Computed values

surface-hydroxylated m-HfO₂(-111) (2.3 OH_t and 2.3 OH_br per nm²), C atom (in C6H18HfN3; bonded to 3 H and N; one of 6 alike) of reacted Hf(NMe2)4 (split into C6H18HfN3 (on Hf and O) and C2H7N (with H from the slab, with no bond to the surface)), adsorption density 0.76 nm⁻² / HSE06 ΔSCF on r2SCAN+rVV10 geometries (remark: not checked against measurements; other products may be lower) / ΔEB(C 1s) vs. C bonded to 3 H and 1 N in Hf(NMe2)4(g): -0.21 eV
Σ53 (950)[001] symmetric tilt grain boundary in bcc Mo / RPBE (remark: the same calculation in r2SCAN missed its lab check) / grain boundary formation energy: 1.992 J/m²
amorphous SiO2 with 4.1 OH per nm², reaction O-H* + ZrCl4 → O-ZrCl3* + HCl, 1.45 nm² cell / optB88-vdW//r2SCAN+rVV10 (remark: not checked against measurements; one patch of a glass that a learned potential made; the slab has a lower form) / final-state energy with products adsorbed, relative to reactants at infinite separation: -1.06 eV / overall reaction energy, separated reactants to separated products: -0.58 eV / E_des of the gaseous product: 0.49 eV
pristine MgO (100) facet, reacted SiMe3Cl (split into C3H9Si (on O) and Cl (on Mg)), adsorption density 0.71 nm⁻² / r2SCAN on r2SCAN+rVV10 geometries (remark: other products may be lower) / adsorbate-induced VL shift vs. the surface before adsorption: 0.74 eV
hydroxylated α-Al2O3(0001), with 15.3 bridging OH per nm², O atom (in a molecule with no bond to the surface; bonded to C; accepting 2 H bonds from O) of intact adsorbed acetic acid, coverage 0.73 per nm² / r2SCAN+rVV10 / bond distance R(O–C): 1.23 Å / shortest H···acceptor distance among hydrogen bonds accepted from O: 1.95 Å / height relative to the topmost heavy atom of the surface before adsorption: 2.5 Å
amorphous InGaZnO4 (cooled at 270 K/ps), In atom (bonded to 6 O; 2.58 Å from the defect) at interstitial H (charge +1; as a hydroxyl; nearest metals Zn at 2.3 Å, In at 2.6 Å, Ga at 2.6 Å, Zn at 2.7 Å and In at 3.0 Å) / HSE06 on r2SCAN geometries (remark: such values missed their lab check, which had only other elements; a learned potential made the glass; the sign means little, as η is near 1) / ¹¹⁵In nuclear quadrupole coupling constant (C_Q): -209 MHz
amorphous HfO₂ film on amorphous InGaZnO₄, Zn atom (bonded to 4 O at 1.89 to 2.14 Å; 2.4 Å from the defect's centre; 6.8 Å into the amorphous InGaZnO4 from the interface) at an O vacancy (charge +2; 6.5 Å into the amorphous InGaZnO4 from the interface) in a stack / HSE06 ΔSCF (remark: atoms' shifts narrowly missed their lab check; one small model of the interface) / zinc 2p binding energy minus its average over the interior of the amorphous InGaZnO₄ lacking the defect: 1.04 eV
wurtzite Al₀.₇₅Sc₀.₂₅N alloyed with Zn and Hf at 8.33% and 8.33% of the cation sites, respectively, single-domain, fully relaxed Al₂₈Sc₁₂Hf₄Zn₄N₄₈ supercell, one special quasi-random structure / r2SCAN+rVV10 (remark: not checked against measurements) / piezoelectric constant e33: 2.57 C/m² / piezoelectric constant e31: -0.72 C/m² / piezoelectric constant e15: -0.27 C/m² / substrate-clamped piezoelectric coefficient (e31,f): -2.38 C/m²
PH₂* → PH* + H* step on the Si-terminated PtSi(011) slab (axes b < a < c) / optB88-vdW//rev-vdW-DF2 (remark: the same calculation in rev-vdW-DF2 missed its lab check; the barrier may be too low, as DFT didn't follow the whole path) / transition-state energy relative to the adsorbed reactant: 0.89 eV
HCl/Si(111):Cl, with each top-layer Si bonded to a single Cl, intact molecule, surface coverage 0.87 nm^-2 / r2SCAN+rVV10 / minimum nonbonded H(ads)···Cl(surf) distance: 2.80 Å / maximum adsorption-induced Cl–H bond length change: 0.004 Å
V + Ga system (two neutral atoms in free space), for the lowest-energy unrestricted determinant found / scalar-relativistic MP2 (remark: unlike r2SCAN's) / twice the total spin projection (2S_z) at 1.6 Å: 0.00 / twice the total spin projection (2S_z) at 2.2 Å: 4
4H-silicon carbide, As_{Si}–Cᵢ pair, 4H polytype, charge 0, spin 1/2, on the hexagonal site of Si, about Cs symmetry, nucleus: C with 1 C at 1.40 Å, 1 As at 1.77 Å and 3 Si at 1.98 to 2.22 Å, part of the defect and with the most spin / DFT-HSE06 / isotropic ¹³C hyperfine coupling constant: 42.2 MHz / axial component b of the carbon-13 hyperfine tensor (A∥ = a + 2b): 45.4 MHz / Voronoi spin population of the atom: 0.485 electrons / s-orbital spin population in the atom's PAW sphere: 0.014 electrons / p contribution to the site's PAW-sphere spin magnetisation: 0.247 electrons
surface step WBr* + H* → W* + HBr* on a W(110) surface / rev-vdW-DF2 (remark: this method puts whole depositions too far uphill) / reaction energy with each species adsorbed separately: 2.31 eV
gas-phase dissociation Ru(PhEt)(C4H6) → Ru(C4H6) + PhEt, PhEt: ethylbenzene, ligand: butadiene / ωB97M-V//ωB97X-D3(BJ) (remark: not checked against measurements) / energy required to break the bond at T = 0 K: 3.07 eV
SiHI₂(ads) → SiHI(ads) + I(ads) on Si-terminated C54-phase TiSi₂(111) / r2SCAN+rVV10//rev-vdW-DF2 (remark: the same calculation in rev-vdW-DF2 missed its lab check) / transition-state energy relative to the adsorbed reactant: 0.06 eV
dangling bond of Si3≡C• type near the SiO₂ interface with both polar faces of 4H-SiC (model 3), 0.7 Å into the 4H-SiC from interface 2, the C face, (000-1), of 4H-SiC against SiO2, total charge 0, reaction: C• + H2 → C-H + H / r2SCAN+rVV10 (remark: one path at one site in one model; the same calculation in HSE06 missed its lab check) / energy change from the isolated neutral dangling bond and gaseous H₂ to the initial state: -0.05 eV / transition-state energy relative to the isolated neutral dangling bond and gas-phase H₂: 0.24 eV / formation energy of the final state from the neutral dangling bond and gas-phase H₂: 0.07 eV / reaction energy referenced to isolated reactants, with the products fully separated: 0.18 eV